First-principles data

At the HSE06 hybrid DFT level, tetragonal Ba₄PbP [P4/mmm, #123] shows a computed electronic band gap of 0.00 eV. At the HSE06 hybrid DFT level, monoclinic ZrSnSi₂O₈ [P2/c, #13] (2 + 2 superlattice) shows a computed electronic band gap of 4.51 eV. At the HISS level, orthorhombic WPtRhCo [Ama2, #40] (1 + 1 superlattice) shows a computed electronic band gap of 0.00 eV. At the TM level, hexagonal HfZrB₄ [P6/mmm, #191] (1 + 1 superlattice) shows a computed electronic band gap of 0.00 eV. At the HSE06 hybrid DFT level, tetragonal MgZnC [P4/nmm, #129] (3 + 3 superlattice) shows a computed electronic band gap of 0.97 eV. According to HSE03, tetragonal RbTlK₂Cd₂O₄ [P4mm, #99] (2 + 2 superlattice) has a computed electronic band gap of 1.09 eV. At the vdW-DF-cx level, RuPtCoNi2Al3 [R3m] (1 + 1 superlattice) shows a computed electronic band gap of 0.00 eV. According to rSCAN, SnBiSe3 [P21/m] has a computed electronic band gap of 0.00 eV.